According to r²SCAN, YNi3Pt2 in P6/mmm has a magnetisation of 0.24 T and a spin polarisation at Fermi level of -50 %.

According to r²SCAN, Hf₃Cu₂Zn₃ in P6̄2m has a quadrupole coupling size (Cu) of 0.552 MHz, a highest NQR line (Cu) of 0.276 MHz, a field gradient Vzz (Zn) of -3.91 ×10²¹ V/m², a field gradient's asymmetry (Zn) of 0.65, a quadrupole coupling size (Zn) of 11.5 MHz and a highest NQR line (Zn) of 3.23 MHz.

According to HSE, CsSbF6 in R-3 has a calculated band gap of 7.85 eV.

At the r2SCAN+U level, BaEu2(PO4)2 in R-3m shows an exchange stiffness of 0.07 pJ/m.

According to r²SCAN, ScMg3Cu4 in P4/mmm has a field gradient Vzz (Sc) of -0.69 ×10²¹ V/m², a field gradient's asymmetry (Sc) of 0.00, a quadrupole coupling size (Sc) of 3.68 MHz, a highest NQR line (Sc) of 0.789 MHz, a field gradient Vzz (Cu) of 0.53 ×10²¹ V/m² and a field gradient's asymmetry (Cu) of 0.01.

At the r²SCAN level, La4Co3Ni in Pmm2 shows a largest spin moment within a sphere of 1.53 μB.

According to r2SCAN+rVV10 shifted to the HSE06 gap, KLaCdBr₆ in P3̄1c has an onset of direct absorption at 1 per μm of 4.82 eV, a calculated onset above band gap of 0.06 eV, an onset of direct absorption at 10 per μm of 5.08 eV, a direct absorption at 589 nm of 0.00 per μm and an efficiency of an ideal solar cell 0.5 μm thick by direct absorption of 0.0 %.

At the r²SCAN level, ScTaRh6 in Fm-3m shows a field gradient Vzz (Sc) of 0.00 ×10²¹ V/m², a field gradient Vzz (Ta) of 0.00 ×10²¹ V/m², a field gradient Vzz (Rh) of 3.71 ×10²¹ V/m² and a field gradient's asymmetry (Rh) of 0.93.